First-principles data

KTaN2 (Pna21), temperature: 300, bands: hse06, carriers: holes, doping: 19 | perturbation theory (r²SCAN) | ε∞ used in AMSET: 5.1
GeP2 (Pnma), temperature: 300, bands: hse06, carriers: holes, doping: 19 | perturbation theory (r²SCAN) | ε∞ used in AMSET: 8.4
gamma-P3N5 | perturbation theory (r²SCAN) | ε∞ used in AMSET: 4.8
Al2GeI2 (I-4m2), temperature: 300, bands: hse06, carriers: holes, doping: 19 | perturbation theory (r²SCAN) | ε∞ used in AMSET: 6.0
BaPbTi2O6 (P4mm), temperature: 300, bands: hse06, carriers: holes, doping: 19 | perturbation theory (r²SCAN) | ε∞ used in AMSET: 5.7
LiScTe2 (R-3m), temperature: 600, bands: hse06, carriers: electrons, doping: 19 | perturbation theory (r²SCAN) | ε∞ used in AMSET: 9.2
LaAlH6 (R-3), temperature: 300, bands: hse06, carriers: holes, doping: 19 | perturbation theory (r²SCAN) | ε∞ used in AMSET: 5.6
Ni2In-type SrH2 | r2SCAN | ε∞ used in AMSET: 4.3 | valence-band deformation potential: 1.2 eV | ZT_max (p-type, T = 300 K, κph assumed): 0.50 | AMSET hole mobility along the second-best axis at 300 K: 876 cm² V⁻¹ s⁻¹ | fraction of hole scattering due to polar phonons in the pure crystal at 300 K: 95 % | p-type conductivity at p = 10¹⁹ cm⁻³ and 300 K (AMSET): 409 S/cm
wurtzite BeS (P63mc), temperature: 300, carriers: electrons, doping: 19 | r2SCAN | ε∞ used in AMSET: 4.9 | εs (AMSET input): 7.0 | ħω_po: 83 meV | longitudinal elastic constant supplied to AMSET: 189 GPa
wolframite InTaO4, temperature: 300, bands: hse06, carriers: holes, doping: 19 | perturbation theory (r²SCAN) | ε∞ used in AMSET: 4.5
CdZnGeS4 (I-4) | perturbation theory (r²SCAN) | ε∞ used in AMSET: 5.6
ordered Cd0.5Zn0.5Te (I-42d) | r2SCAN | ε∞ used in AMSET: 7.7 | deformation potential Ξ of the conduction band: 6.3 eV | μe (AMSET, 300 K, second-best axis): 677 cm² V⁻¹ s⁻¹
BiAlTeO6 (P-31c), temperature: 300, carriers: holes, doping: 19 | r2SCAN | ε∞ used in AMSET: 4.4 | εs (AMSET input): 22.6 | ħω_po: 48 meV | longitudinal elastic constant supplied to AMSET: 259 GPa
CuBr-IV (P4/nmm), temperature: 300, bands: hse06, carriers: holes, doping: 19 | perturbation theory (r²SCAN) | ε∞ used in AMSET: 4.7
GeSb2I2 (R-3m), temperature: 300, bands: hse06, carriers: holes, doping: 19 | perturbation theory (r²SCAN) | ε∞ used in AMSET: 10.0
InTiTaO6 (Pc), temperature: 300, bands: hse06, carriers: holes, doping: 19 | perturbation theory (r²SCAN) | ε∞ used in AMSET: 5.1
SrS2 (I4/mcm), temperature: 300, carriers: holes, doping: 19 | r2SCAN | ε∞ used in AMSET: 5.0
CsBi2Br7 (P-1) | perturbation theory (r²SCAN) | ε∞ used in AMSET: 4.3
Be4WO7 (F-43m) | perturbation theory (r²SCAN) | ε∞ used in AMSET: 3.9
LiRhSeS (P3m1), temperature: 300, bands: hse06, carriers: holes, doping: 19 | perturbation theory (r²SCAN) | ε∞ used in AMSET: 13.0
MgZnO2 (I41/amd), temperature: 300, bands: hse06, carriers: holes, doping: 19 | perturbation theory (r²SCAN) | ε∞ used in AMSET: 3.8
Mg2Zn3SeS4 (I-4m2) | perturbation theory (r²SCAN) | ε∞ used in AMSET: 4.8
LuAgCd3Se5 (P3m1), temperature: 300, bands: hse06, carriers: electrons, doping: 19 | perturbation theory (r²SCAN) | ε∞ used in AMSET: 6.8
YBiBr6 (P312), temperature: 300, bands: hse06, carriers: holes, doping: 19 | perturbation theory (r²SCAN) | ε∞ used in AMSET: 3.6
Mg2GeO4 (P4122), temperature: 300, bands: hse06, carriers: electrons, doping: 19 | perturbation theory (r²SCAN) | ε∞ used in AMSET: 3.1
Bi2GeTe4 (R-3m), temperature: 600, bands: hse06, carriers: holes, doping: 19 | perturbation theory (r²SCAN) | ε∞ used in AMSET: 29.5
Ga2GeI2 (I-4m2), temperature: 300, bands: hse06, carriers: holes, doping: 19 | perturbation theory (r²SCAN) | ε∞ used in AMSET: 7.3
Al4O2(BO4)(BO3) (Cmc21), temperature: 300, bands: hse06, carriers: holes, doping: 19 | perturbation theory (r²SCAN) | ε∞ used in AMSET: 2.6
Pb3Zr2TiO9 (P3m1) | perturbation theory (r²SCAN) | ε∞ used in AMSET: 5.9
RbNaPb2O3 (R32), temperature: 300, carriers: holes, doping: 19 | r2SCAN | ε∞ used in AMSET: 4.4 | εs (AMSET input): 9.4 | ħω_po: 38 meV | longitudinal elastic constant supplied to AMSET: 50 GPa
Ac2O2Te (I4/mmm), temperature: 300, bands: hse06, carriers: holes, doping: 19 | perturbation theory (r²SCAN) | ε∞ used in AMSET: 5.6
Sc2O2S (P-3m1), temperature: 300, carriers: holes, doping: 19 | r2SCAN | ε∞ used in AMSET: 5.8 | εs (AMSET input): 17.9 | ħω_po: 65 meV | longitudinal elastic constant supplied to AMSET: 256 GPa